Simulation summary

the gas-phase dissociative ionization e⁻ + Sn(OH)2 → Sn(OH)⁺ + OH + 2 e⁻ by B2GP-PLYP-D3(BJ)//ωB97X-D3(BJ) (remark: not checked against measurements) → thermochemical threshold at 0 K 10.76 eV
gas-phase dissociative electron attachment e⁻ + SeH(SMe) → Se(SMe)⁻ + H by r2SCAN-D4//ωB97X-D3(BJ) (remark: not checked against measurements) → thermochemical threshold at 0 K 0.94 eV
dissociative electron ionisation of an isolated MoO2(OH)2 molecule giving neutral MoO(OH)2, O⁺ and 2 outgoing electrons by r2SCAN-D4//ωB97X-D3(BJ) (remark: not checked against measurements; a ground state's spin is unsure) → thermochemical threshold at 0 K 20.56 eV
gas-phase ion-pair formation e⁻ + Si2Me6 → SiMe3⁺ + SiMe3⁻ + e⁻ by PBE0-D3(BJ)//ωB97X-D3(BJ) (remark: not checked against measurements) → thermochemical threshold at 0 K 8.81 eV